When LaCuO2(01-12) grown on CuGaO2(01-12) is calculated with r2SCAN+rVV10, the work of separation W_sep is 1.28 J m⁻², the closest atomic contact across the interface is 1.96 Å and the interfacial dipole energy is -1.70 eV.

When Cu(110) on a Ge2As2Te5(0001) substrate is calculated with r2SCAN+rVV10 with HSE06 band edges (remark: this method failed a lab check: a barrier's change between two metals on one substrate), the Schottky barrier height for electrons is -0.0620 eV and the Schottky barrier height for holes is 0.514 eV.

When Ga4SnO8 (gallium tin oxide) [C2/m] is calculated with r2SCAN, the net magnetic moment μ is 0.00 μB/atom.

When Ni3S2(10-11) grown on Sr3P4(110) is calculated with r2SCAN+rVV10 (remark: this method failed a lab check: work of separation), the work of separation W_sep is 1.10 J m⁻².

When In3Sr/amorphous SiO2 is calculated with r2SCAN with HSE06 band edges (remark: a learned potential made the glass; doubtful), the Schottky barrier height for holes is 6.10 eV.

We ran r2SCAN on intermetallic Dy2FeGa6 [Fm-3m] (remark: 4f moments left out) and found that its net magnetic moment μ is 0.24 μB/atom.

When Co2FeAl(100) grown on FePt(001) is calculated with r2SCAN+rVV10, the work of separation W_sep is 6.53 J m⁻², the closest atomic contact across the interface is 2.40 Å and the contact potential difference Φ(Co2FeAl) − Φ(FePt) is -0.298 eV.

When TiNiSn(110) grown on Cu2O(110) is calculated with r2SCAN+rVV10, the work of separation W_sep is 2.72 J m⁻², the closest atomic contact across the interface is 1.89 Å and the interfacial dipole energy is 0.358 eV.

When ScAs(100) grown on SrGa4O7(110) is calculated with r2SCAN+rVV10 (remark: this method failed a lab check: work of separation), the work of separation W_sep is 1.69 J m⁻².

We ran r2SCAN+rVV10 with HSE06 band edges on rock-salt NbN(100) on a hexagonal CdSe(10-10) substrate (remark: this method failed a lab check: a barrier's change between two metals on one substrate) and found that its Schottky barrier height for electrons is -0.130 eV and its Schottky barrier height for holes is 1.59 eV.

When Cmcm ZrSi2(010) on P-6m2 WC(10-10) is calculated with r2SCAN+rVV10, the work of separation W_sep is 3.95 J m⁻², the closest atomic contact across the interface is 2.18 Å and the contact potential difference Φ(ZrSi2) − Φ(WC) is -2.11 eV.

We ran r2SCAN+rVV10 with HSE06 band edges on P-3c1 Mg4Ta2O9(0001) on R-3c TeO3(0001), fit 2 and found that its VBM of Mg4Ta2O9 relative to TeO3 is -0.564 eV and its CBM of Mg4Ta2O9 relative to TeO3 is 2.18 eV.

We ran r2SCAN+rVV10 on scheelite-structured PbWO4(101) covered by Pd(001) and found that its interface distance d_int is 2.07 Å.

We ran r2SCAN+rVV10 on Fm-3m Ir(100) on I41/a CaZnF4(001) (remark: this method failed a lab check: work of separation) and found that its work of separation W_sep is 0.701 J m⁻².

When Fd-3m Ge(100) on Cmme Pb2OClF(010) is calculated with r2SCAN+rVV10 with HSE06 band edges, the VBM of Ge relative to Pb2OClF is 2.69 eV and the CBM of Ge relative to Pb2OClF is 0.0244 eV.

When HgIn(01-12) on a TbN(100) substrate is calculated with r2SCAN+rVV10 with HSE06 band edges (remark: this method failed a lab check: a barrier's change between two metals on one substrate; 4f levels left out), the Schottky barrier height for electrons is -0.275 eV and the Schottky barrier height for holes is 1.00 eV.

We ran r2SCAN+rVV10 with HSE06 band edges on Cu(110) on an YCuO2(10-10) substrate (remark: this method failed a lab check: a barrier's change between two metals on one substrate) and found that its Schottky barrier height for electrons is 1.90 eV and its Schottky barrier height for holes is 2.03 eV.

We ran r2SCAN+rVV10 on a two-layer FeTe slab (remark: this method failed a lab check: work of separation) and found that its ideal work of separation is 0.348 J m⁻².

We ran r2SCAN+rVV10 on orthorhombic perovskite BaTiO3(100) grown on Cu2CdSiTe4(001) and found that its work of separation W_sep is 0.614 J m⁻², its closest atomic contact across the interface is 1.93 Å and its interfacial dipole energy is -0.138 eV.

We ran r2SCAN+rVV10 on TiN(100) grown on OsSb2(101) and found that its closest atomic contact across the interface is 2.12 Å and its interfacial dipole energy is -1.92 eV.

We ran r2SCAN+rVV10 on GaSb(110) grown on IrAs3(110) and found that its work of separation W_sep is 1.54 J m⁻², its closest atomic contact across the interface is 2.50 Å and its interfacial dipole energy is 0.0708 eV.

When Li(110) grown on WC(10-10), lattice match 4 is calculated with r2SCAN+rVV10, the work of separation W_sep is 2.71 J m⁻², the closest atomic contact across the interface is 2.04 Å and the contact potential difference Φ(Li) − Φ(WC) is -2.10 eV.

When As(0001) grown on PtSn(10-10) is calculated with r2SCAN+rVV10, the work of separation W_sep is 0.692 J m⁻², the closest atomic contact across the interface is 2.50 Å and the contact potential difference Φ(As) − Φ(PtSn) is -0.0377 eV.

When LaPt2(111) grown on YPt2(111), lattice match 2 is calculated with r2SCAN+rVV10, the work of separation W_sep is 3.65 J m⁻², the closest atomic contact across the interface is 2.73 Å and the contact potential difference Φ(LaPt2) − Φ(YPt2) is 1.31 eV.